Computed values

| formula | space group | system | theory | defect formation energy without geometry optimisation [eV] | change in total magnetization [Bohr magnetons] |
|---|---|---|---|---|---|
| AuPS4 | P-1, no. 2 | neutral Au vacancy defect, site 1h at 0.5 0.5 0.5, Au-rich | r2SCAN+rVV10 | 3.20 | 1 |
| Ga7BN8 | Cm, no. 8 | neutral B vacancy defect, B-rich | r2SCAN | 9.10 | 3 |
| IrBi2 | P21/c | neutral Bi vacancy, site 4e at 0.35 0.14 0.62, Bi-rich | r2SCAN+rVV10 | 3.62 | 0.0 |
| Mg5MnRh6 | Cmmm | neutral Rh vacancy, site 8n at 0 0.16 0.25, Rh-rich | r2SCAN | 1.41 | 0.1 |
| Sc6TeO12 | R-3, no. 148 | neutral Te vacancy defect, Te-rich | r2SCAN | 14.75 | 0.0 |
| Ca2NbN3 | C2/c, no. 15 | neutral Nb vacancy defect, Nb-rich | r2SCAN | 14.34 | 1 |
| Zn4SeS3 | P-43m | neutral S vacancy, S-rich | r2SCAN | 4.58 | 0.0 |
| Hf3GeO8 | I-42m, no. 121 | neutral O vacancy defect, site 8i at 0.21 0.21 0.41, O-rich | r2SCAN | 5.42 | 0.0 |